First-principles data

Crystal & Space group & Functional & Result \\
\hline
Ca3Pt7Si2 & R-3m & r2SCAN meta-GGA & E$_{f}$ -1.02 eV per atom \\
Hf$_{4}$CN & No. 74 & r2SCAN meta-GGA & N(E$_{F}$) with SOC 0.63 per eV per atom; cohesive energy with SOC 7.11 eV per atom \\